Calculated properties

At the optB86b-vdW on r2SCAN geometries level, Y migration by the vacancy mechanism in MoC (space group P-6m2) (on Mo's site, paired with a vacancy of Mo, rich limits set by the pure elements or spontaneous vacancies, ignoring other compounds) (remark: the same calculation in r2SCAN missed its lab check; diffusion in real samples may be far faster) shows an activation energy of diffusion with equilibrium vacancies, Mo-rich of 8.44 eV and an activation energy of diffusion with equilibrium vacancies, C-rich of 7.98 eV.

According to harmonic transition-state theory on optB88-vdW//rev-vdW-DF2, W(C2H4)Cl5* → WCl5* + C2H4* on W(110) (remark: the same calculation in rev-vdW-DF2 missed its lab check on barriers; the path may rise further; only an estimate, as no saddle converged) has a log₁₀ of the forward rate constant k_f (s⁻¹) at 200 °C of 12.1, a log₁₀ of the forward rate constant k_f (s⁻¹) at 300 °C of 12.1, a log₁₀ of the forward rate constant k_f (s⁻¹) at 400 °C of 12.1 and a log10 of the reverse rate constant in s⁻¹ at 300 °C, per site at unit coverages of -16.7.

At the LAK on r2SCAN geometries level, an O atom (bonded to 2 In, 1 Ga and 1 Zn; 3.94 Å from the defect) at interstitial H (charge +1; as a hydroxyl; nearest metals Zn at 2.4 Å, Ga at 2.5 Å, In at 2.6 Å, In at 2.8 Å and In at 2.9 Å) in amorphous In-Ga-Zn-O (In:Ga:Zn = 4:1:1) (remark: such values missed their lab check; a learned potential made the glass) shows an oxygen-17 quadrupolar coupling C_Q of 2.86 MHz.

According to HSE06 on r2SCAN+rVV10 geometries, Be and Ge co-doped wurtzite GaN (25% and 25% of cation sites, respectively) (σ = 0, Ga24Be12Ge12N48 SQS (one configuration), lowest path found for P reversal of 48 f.u., no constraint on the path) has a calculated band-gap energy (at the transition state) of 3.12 eV.

At the DD-r2SCAN level, a W_i center in monoclinic hafnium dioxide (space group P2_1/c, No. 14) (lowest-energy configuration for each charge state) (remark: not checked against measurements) shows a relaxation volume (charge state +1, electron reservoir at the VBM) of 17.9 Å³ and a relaxation volume in charge state +1 with the Fermi level at the conduction band minimum of 19.1 Å³.

According to PBEsol (partly with r2SCAN force constants) + T-matrix and Boltzmann transport, an O_Te center in zinc telluride (1×10²⁰ cm⁻³ neutral defects, O displaced from the lattice site after relaxation) (remark: the same calculation in r2SCAN missed its lab check) has a phonon thermal conductivity degradation (T = 300 K) of 66 % and a defect contribution to the thermal resistivity at 300 K of 89 m K/kW.

At the r2SCAN+rVV10 on rescaled r2SCAN geometries level, Cl migration by the interstitial mechanism in RhSi (space group Pnma) (at rest Cl takes a site of Si and pushes that atom out) (remark: not checked against measurements; the small cell strains the saddle, raising its energy; the barrier for three-dimensional diffusion is at rougher settings; one hop wasn't confirmed by a DFT saddle, so a barrier may be higher) shows a migration energy for three-dimensional diffusion excluding zero-point energy of 1.59 eV and a migration energy E_m for three-dimensional diffusion including r2SCAN ZPE of 1.58 eV.

At the LAK ΔSCF on r2SCAN geometries level, an O atom (bonded to 2 Hf at 2.03 to 2.05 Å and 1 Zr at 2.23 Å; 2.8 Å from the defect's centre; 4.2 Å into the orthorhombic Hf0.5Zr0.5O2 from the electrode's outer plane that the polarization points towards) at Al on Zr's site (2.8 Å into the orthorhombic Hf0.5Zr0.5O2 from the electrode's outer plane that the polarization points towards) in a stack of orthorhombic Hf0.5Zr0.5O2 capacitor with TiN(111) electrodes (remark: atoms' shifts narrowly missed their lab check; one small model of the interface; the stack's own moments are left out; the shift's zero is unsure by a few tenths of an eV) shows an O 1s XPS shift relative to the mean line of pristine orthorhombic-phase Hf0.5Zr0.5O2, 3 to 5.5 Å from the metal of -0.38 eV.

According to HSE06 hybrid DFT, a Ga dangling bond back-bonded to three N atoms near the Al2SiO5/GaN(0001) interface (0.9 Å into the GaN from interface 1, the Ga face, (0001), of GaN against Al2SiO5, total charge 0, reaction: Ga-H + H′2 → Ga-H′ + HH′) (remark: one path at one site in one model; not checked against measurements) has an initial-state energy relative to the isolated neutral passivated site and gas-phase H2 of 1.04 eV, a transition-state energy relative to the isolated neutral passivated site and gas-phase H2 of 1.98 eV and a ΔE of the final state (reference: passivated site alone at q = 0 and free H2) of 1.31 eV.

According to PBE0-D3(BJ) on r2SCAN+rVV10 geometries, one NO molecule in porous organosilicate glass (SiCOH) with two methyl groups to three Si (modelled as Si27C18O45H54) (at one cell's bottleneck, centred 2.99 Å from the nearest atom of the undisturbed glass, closest contact N to H 2.86 Å) (remark: not checked against measurements; the glass is a bond-switching model; the search can miss sites where the gas takes an electron or reacts; a lower path may be missing; the top is approximate, as no saddle converged) has a permeation barrier (highest point on the lowest-barrier path through the glass, relative to the free gas) of -0.13 eV and an activation energy for diffusion, from the most stable site to the top of the easiest path through the glass of 0.10 eV.

At the DFT (PBEsol) level, an Y adatom on Al(100) (remark: the same calculation in r2SCAN+rVV10 missed its lab check on metal adatoms) shows an adatom binding energy relative to the free atom (negative = bound) of -4.263 eV.

According to r2SCAN+rVV10, a single Pd adatom at a B step (with a triangular microfacet) of Cu(111) (remark: this method missed its lab check on metal adatoms) has a ΔE_ads at the bottom of the step, from the free atom (negative for exothermic adsorption) of -4.432 eV.